Simulation summary

[DFT-PBEsol] Ge4O7S (space group R3, #146) (remark: doubtful): hole effective mass mh* harmonically averaged over directions = 1.337 m0
[DFT-PBEsol] ordered Mg0.6Hg0.4Se (space group I-4m2, #119): hole effective mass mh* harmonically averaged over directions = 0.268 m0, arithmetic mean of the Voigt and Reuss shear moduli = 14.62 GPa, Young's modulus (Voigt–Reuss–Hill average) = 39.90 GPa, stiffness matrix element C11 = 74.45 GPa, stiffness matrix element C12 = 31.25 GPa
[OFR2] As2SeTe2 (space group R-3m, #166): hole effective mass mh* harmonically averaged over directions = 0.272 m0
[TASK] rubidium potassium silver antimonide RbKAgSb (space group P-6m2, #187): hole effective mass mh* harmonically averaged over directions = 0.172 m0
[GAM] ordered In0.4Ga0.6P0.8Sb0.2 (space group Cm, #8), -2.4% uniaxial strain along [010] (remark: doubtful): hole effective mass mh* harmonically averaged over directions = 0.186 m0
[DFT-r2SCAN] silver mercury aluminum selenide AgHg2AlSe4 (space group I-42m, #121) (remark: doubtful): hole effective mass mh* harmonically averaged over directions = 0.222 m0
[rSCAN] CuGaSi2O6 (space group R3), +2% biaxial strain in the (0001) plane (remark: doubtful): hole effective mass mh* harmonically averaged over directions = 4.399 m0
[DFT-PBEsol] Ga2Li2S6Si (space group Cc, #9): hole effective mass mh* harmonically averaged over directions = 1.005 m0